Simulation summary

PW6B95-D3(BJ)//ωB97X-D3(BJ) run on post-reaction complex of the ligand exchange HfHI₃ + SiH₄ → HfH₂I₂ + SiH₃I in the gas phase, calculated as a singlet (remark: not checked against measurements) finished: enthalpy at 298 K relative to the separated reactants = 84.2 kJ/mol